{"compound": "loss of one O atom from adsorbed MoO2I2 to the Mo(111) surface, leaving MoOI2* and O*", "method": "optB88-vdW//rev-vdW-DF2", "remark": "the same calculation in rev-vdW-DF2 missed its lab check; a bond is so stretched that an adsorbate may be little more than its pieces; it probably has a faster way to split", "activation barrier from the adsorbed reactant [eV]": 0.64}
{"compound": "the reaction Ir(acac)3* → Ir(CH3C(O)CC(CH3)O)(acac)2* + H* on Ir(111) precovered with 3.7 NH per nm²", "system": "1.61 nm² cell, acac: acetylacetonate", "method": "optB88-vdW//rev-vdW-DF2", "remark": "the same calculation in rev-vdW-DF2 missed its lab check on clean surfaces' barriers; the layer rearranges into a higher form than its reference, and a lower one may exist; the search may have missed a lower arrangement of the layer", "activation barrier from the adsorbed reactant [eV]": 0.93}
{"compound": "[ZrF(OH)4(H2O)]⁻ dissolved in water", "system": "singlet state, distorted octahedral geometry", "method": "B3LYP-D4/C-PCM with no outer waters", "bond length from Zr to F [Å]": 2.052, "shortest bond length from Zr to hydroxide [Å]": 2.040, "longest bond length from Zr to hydroxide [Å]": 2.082, "bond length from Zr to water [Å]": 2.409}
{"compound": "clean W(110)", "system": "ordered monolayer of the thiol C6H5F9S (R-SH → RS* + ½ H2, R = 1H,1H,2H,2H-perfluorohexyl), 2.83 molecules/nm², 1 per cell", "method": "rev-vdW-DF2", "remark": "not checked against measurements", "reaction energy per molecule (from the uncoated surface and the gas, negative if favourable) [eV]": -2.83, "reaction energy per area (from the uncoated surface and the gas, negative if favourable) [eV/nm²]": -8.0, "work function of the uncoated surface [eV]": 5.11}
{"compound": "ZrO2 in the monoclinic P21/c phase with cation-site fractions of 3.12% La and 3.12% Gd and a compensating O-site vacancy fraction of 1.56%", "system": "zero stress, one Zr30LaGdO63 special quasirandom structure (SQS)", "method": "r2SCAN+rVV10", "remark": "not checked against measurements", "shortest edge of the pseudocubic cell [Å]": 5.149, "middle edge of the pseudocubic cell [Å]": 5.259, "longest edge of the pseudocubic cell [Å]": 5.307}
{"compound": "wurtzite CdSe", "system": "Ru_i", "method": "r2SCAN+rVV10", "Bader charge of the Ru atom (defect charge +2) [e]": 0.48, "Bader charge of the Ru atom (defect charge +1) [e]": 0.45, "Bader charge of the Ru atom (defect charge 0) [e]": 0.05}
{"compound": "Cu(111) (clean) vs. a-TiO2 (4.1 OH nm⁻²)", "system": "initial uptake of methoxo(methyl)bis(methylcyclopentadienyl)hafnium with no inhibitor, partial pressure of the precursor: 10 Pa", "method": "transition-state theory on optB88-vdW//r2SCAN+rVV10 (no better than guessing on published processes)", "remark": "r2SCAN+rVV10 missed its lab check on sticking probabilities; first steps on ideal surfaces, not a film's selectivity; one patch of a glass that a learned potential made; the limits are for a further step that takes 1 s or no time; this approach missed its lab check on selectivity; uptake on Cu(111) may be too high", "lower limit of log10 of the uptake rate on Cu(111) over that on TiO2 (150 °C)": -10.3, "lower limit of log10 of the uptake rate on Cu(111) over that on TiO2 (250 °C)": -9.7, "lower limit of log10 of the uptake rate on Cu(111) over that on TiO2 (350 °C)": -9.3, "upper limit of log10 of the uptake rate on Cu(111) over that on TiO2 (150 °C)": -2.1, "upper limit of log10 of the uptake rate on Cu(111) over that on TiO2 (250 °C)": -3.1, "upper limit of log10 of the uptake rate on Cu(111) over that on TiO2 (350 °C)": -3.7}
{"compound": "CoSi2", "space_group": "Fm-3m", "system": "0.2 at.% excess Si", "method": "RPBE + dilute-defect thermodynamics", "remark": "the same calculation in r2SCAN missed its lab check on diffusion in compounds; a lower path may exist", "effective activation energy at 300 °C of diffusion by the Co antisite-vacancy pair, formation plus migration [eV]": 6.37}
{"compound": "NiCl2(10-14) with a single NiCl2 unit added", "system": "reaction Ni* + 2 Cl* + Hhfac(g) → NiCl(hfac)(g) + HCl(g) at the added Ni atom (originally bonded to 4 Cl), surface unit cell of 1.44 nm²", "method": "rev-vdW-DF2//r2SCAN+rVV10", "remark": "r2SCAN+rVV10 missed its lab check on which materials etch", "overall reaction energy per atom removed [eV]": 0.94}
{"compound": "Si dangling bond (backed by two O and one Si) with added H near the interface of SiO2 on Si(001) (model 2)", "system": "distance from interface 1 into the amorphous SiO2: 0.9 Å", "method": "r2SCAN meta-GGA", "remark": "one site in one model; the defect moves or rebonds away from this site; a lower structure may be missing; the same calculation in HSE06 missed its lab check", "binding energy (positive if bound) relative to interstitial H 7.0 Å into the Si (Fermi level at the VBM of Si) [eV]": 0.92, "binding energy (positive if bound) relative to interstitial H 7.0 Å into the Si (Fermi level at mid-gap of Si) [eV]": 1.68, "binding energy (positive if bound) relative to interstitial H 7.0 Å into the Si (Fermi level at the CBM of Si) [eV]": 2.01}
{"compound": "iodine atom replacing sulfur in a free-standing 2H-WS2 monolayer", "method": "rev-vdW-DF2", "remark": "not checked against measurements", "formation energy when neutral (from solid I and α-S) [eV]": 2.82}
{"compound": "amorphous Al2O3 on amorphous InGaZnO4", "system": "Al atom (bonded to 6 O at 1.88 to 2.20 Å; 0.6 Å into the amorphous Al2O3 from the interface) in a stack", "method": "r2SCAN ΔSCF on HSE06 geometries", "remark": "atoms' shifts narrowly missed their lab check; one small model of the interface; the frozen core made Al's shifts 12% off in test molecules", "core-level Al 2p binding-energy shift (relative to the mean line inside the amorphous Al2O3) [eV]": 0.47}
{"compound": "gaseous IrOI2", "system": "name: diiodooxoiridium", "method": "ωB97X-D3(BJ)", "harmonic wavenumber (mode 1 of 6 in ascending order) [cm-1]": 58, "harmonic wavenumber (mode 2 of 6 in ascending order) [cm-1]": 98, "harmonic wavenumber (mode 3 of 6 in ascending order) [cm-1]": 179, "harmonic wavenumber (mode 4 of 6 in ascending order) [cm-1]": 218, "harmonic wavenumber (mode 5 of 6 in ascending order) [cm-1]": 269, "harmonic wavenumber (mode 6 of 6 in ascending order) [cm-1]": 1063}
{"compound": "the gas-phase dissociative electron attachment e⁻ + InMe(OAc) → In(OAc) + CH3⁻", "method": "ωB97M-V//ωB97X-D3(BJ)", "remark": "not checked against measurements", "thermochemical threshold energy at 0 K [eV]": 0.71}
{"compound": "RuOCl3⁺ + Cl + 2e⁻ channel in electron ionization of gaseous RuOCl4", "method": "B2GP-PLYP-D3(BJ)//ωB97X-D3(BJ)", "remark": "not checked against measurements", "thermochemical threshold energy at 0 K [eV]": 11.44}
{"compound": "gas-phase reaction Zr(NMe2)3(OiPr) → Zr(NMe2)2(OiPr) + NMe2", "method": "a collision-limit estimate on ωB97M(2)//PBE0-D3(BJ)", "remark": "not checked against measurements", "log10 of an upper bound on the high-pressure rate constant in s⁻¹ (200 °C)": -20.8, "log10 of an upper bound on the high-pressure rate constant in s⁻¹ (300 °C)": -13.7, "log10 of an upper bound on the high-pressure rate constant in s⁻¹ (400 °C)": -8.8}
{"compound": "gaseous SiF3(NHMe)", "system": "name: trifluoro(methylamino)silane", "method": "binary-encounter-Bethe (BEB) theory on Hartree-Fock orbitals with an ωB97M-V threshold", "remark": "not checked against measurements", "total electron-impact ionization cross section at 100 eV [Å²]": 9.40, "total electron-impact ionization cross section at 200 eV [Å²]": 8.26, "total electron-impact ionization cross section at 500 eV [Å²]": 5.27, "total electron-impact ionization cross section at 1000 eV [Å²]": 3.31}
{"compound": "Ca and Ti co-doped wurtzite AlN (16.7% and 16.7% of cation sites, respectively)", "system": "(0001) film, biaxial strain ε = +2%, one quasi-random cation arrangement in an Al32Ca8Ti8N48 cell", "method": "DFT-LDA", "remark": "not checked against measurements", "static permittivity perpendicular to c (at fixed strain)": 11.01, "static permittivity along c (at fixed strain)": 13.78}
{"compound": "bare Si(100) in the p(2×2) buckled-dimer reconstruction", "system": "Cl atom (bonded to Hf; one of 2 alike) of intact adsorbed HfCl4, coverage 0.85 × 10¹⁴ cm⁻²", "method": "HSE06 ΔSCF on r2SCAN+rVV10 geometries", "remark": "not checked against measurements; at best metastable, as a reacted form is lower; less sure, as electrons probably drifted into a level that the hole pulls down", "core-level Cl 2p3/2 binding-energy shift (relative to Cl bonded to Hf in gaseous HfCl4) [eV]": -2.37}
{"compound": "chlorine at the coincidence-lattice interface between the (110) face of Mo and the (0001) face of Ru", "system": "one impurity atom per 1.05 nm², near-coincidence match of 15:16 surface cells, in-plane rotation 24.7°, misfit accommodated by straining the ruthenium 3% and 0.9%", "method": "RPBE", "remark": "not checked against measurements; an idealized interface, with no sites tried inside the Ru", "segregation energy from a substitutional site in bulk Mo (negative if bound) (most stable site) [eV]": -1.19}
{"compound": "the reaction SiCl2OC(CH3)(CHC(CH3)(O))* → SiClOC(CH3)(CHC(CH3)(O))* + Cl* on Si-terminated PtSi(011) (axes b < a < c)", "method": "harmonic transition-state theory on rev-vdW-DF2", "remark": "this method missed its lab check on barriers; the barrier may be far too high, as the path may not begin at the reactant's lowest pose", "log10 of the forward rate constant in s⁻¹ (200 °C)": 8.4, "log10 of the forward rate constant in s⁻¹ (300 °C)": 9.1, "log10 of the forward rate constant in s⁻¹ (400 °C)": 9.6, "log10 of the backward rate constant in s⁻¹ (300 °C, per site at unit coverages)": 5.9}
{"compound": "otherwise clean Si(001)-2×1 in which the first atom's dimer partner is one C atom", "system": "reaction Cl* + H* → HCl(g) (recombinative desorption) at neighbouring atoms of two dimers in one row (Si-Cl and Si-H), surface cell area 2.36 nm²", "method": "rev-vdW-DF2//r2SCAN+rVV10", "remark": "not checked against measurements", "reaction energy (to the separated products) [eV]": 2.32}
{"compound": "monoclinic ZrO2", "system": "vacancy on the O sublattice, +2 charged defects on 4-coordinated O sites, excluding scattering by free electrons and holes, mean over crystal directions", "method": "PBEsol (partly with r2SCAN force constants) + T-matrix and Boltzmann transport", "remark": "the same calculation in r2SCAN missed its lab check on dopants that give free carriers; the defect's scattering is probably a little low; the host's anharmonic force constants fit less well than usual; a lower structure may have been missed; this charge state may not be the stable one", "threshold defect concentration (lowering the lattice thermal conductivity at 300 K by 10%) [cm⁻³]": 5.1e+19, "threshold defect concentration (lowering the lattice thermal conductivity at 300 K by 50%) [cm⁻³]": 8.7e+20}
{"compound": "Sn adatom on free-standing 1T-phase PtSe2 monolayer with a single Pt monovacancy", "method": "RPBE on r2SCAN+rVV10 geometries", "remark": "not checked against measurements; may not be converged; the atom pulls one of the sheet's from its place; a trap on the path costs more to leave; from below, a trap on the path costs more to leave; assumes that the spin changes freely; leaving the opening costs more", "barrier to pass through the sheet from where it lands (from above) [eV]": 1.37, "barrier to pass through the sheet from where it lands (from below) [eV]": 1.16}
{"compound": "reaction Ru(cymene)* → Ru(cyclo[C(CH(CH2)(CH3))CHCHC(CH3)CHCH])* + H* on Ru(10-15)", "system": "cymene: p-cymene", "method": "optB88-vdW//rev-vdW-DF2", "remark": "this method puts whole depositions too far uphill", "reaction energy (each species adsorbed separately) [eV]": -0.36}
{"compound": "adsorbed Si2H6 on the silicon-terminated (111) surface of C54-phase TiSi2 already bearing 10.3 chlorine adatoms per square nanometer", "system": "1.36 nm² surface supercell", "method": "rev-vdW-DF2", "remark": "this method missed its lab check on clean surfaces; the surface itself rearranges; the layer rearranges into a lower form than its reference; an adsorbed state may be short-lived; it may split as it lands; the layer has a lower arrangement that the search missed; may include a further rebuilding of the surface; it binds differently on the clean surface", "change in adsorption energy from the clean surface (positive if weaker) [eV]": 0.28}
{"compound": "melt-quenched amorphous InGaZnO4 (quench rate 3 K/ps)", "system": "O atom (neighbours Ga at 1.87 Å (which has 5 O), In at 2.10 Å (5 O), In at 2.12 Å (4 O); 2.5 Å from the defect) at an O vacancy holding two H (charge 0; as two H on metals; the missing O was bonded to 3 In and 1 Zn; nearest metals Zn at 1.9 Å, In at 2.2 Å, In at 2.2 Å, In at 2.3 Å and Ga at 3.1 Å)", "method": "r2SCAN ΔSCF", "remark": "not checked against measurements; a learned potential made the glass", "core-level O 1s binding-energy shift (relative to its element's mean in the defect-free film) [eV]": -0.21}
{"compound": "amorphous In-Ga-Zn-O (In:Ga:Zn = 1:3:2)", "system": "Ga atom (neighbours O at 1.86, 1.87, 1.91, 1.92 and 2.10 Å; nearest metal Ga at 2.80 Å; 2.49 Å from the defect) at interstitial H (charge +1; as a hydroxyl; nearest metals Ga at 2.5 Å, In at 2.6 Å, Zn at 2.7 Å, Ga at 2.9 Å and Ga at 3.3 Å)", "method": "HSE06 on r2SCAN geometries", "remark": "such values missed their lab check; a learned potential made the glass", "quadrupole coupling C_Q of ⁷¹Ga [MHz]": 5.9, "field-gradient asymmetry η": 0.59}
{"compound": "GaN:Ge (P6₃mc) with [Ge] = 9.2×10²⁰ cm⁻³ (2.08% of Ga sites)", "system": "periodic dopants in the neutral charge state, lattice vectors of the r2SCAN-relaxed undoped host, spin-orbit effects omitted", "method": "TASK on r2SCAN geometries", "remark": "not checked against measurements", "Fermi level above the conduction band edge (undoped host with as many electrons in jellium) [eV]": 1.161}
{"compound": "zinc-blende Si0.5Ge0.5", "space_group": "F-43m", "system": "Vac_Si, chemically ordered alloy, total spin moment of 1 μ_B in the +1 charge state and 0 μ_B in the 0 charge state", "method": "HISS", "remark": "the spin is unsure", "mass-weighted displacement ΔQ between the charge states (+1/0) [amu^½ Å]": 6.80, "largest displacement of an atom between the charge states (+1/0) [Å]": 0.40}
{"compound": "MoO2I2 on Si-terminated Mo3Si(110)", "method": "optB88-vdW//rev-vdW-DF2", "remark": "the same calculation in rev-vdW-DF2 missed its lab check", "adsorption energy (negative if bound) [eV]": -3.86, "formation energy (against Mo(s), HI(g), H2O(g) and H2(g)) [eV]": -4.77}
{"compound": "tetragonal perovskite PbTiO3", "system": "Ga_Pb", "method": "HSE06 hybrid DFT", "remark": "the host's gap is unsure; not checked against measurements", "transition level above valence band (+1/-1) [eV]": 2.22, "transition level below conduction band (+1/-1) [eV]": 0.92}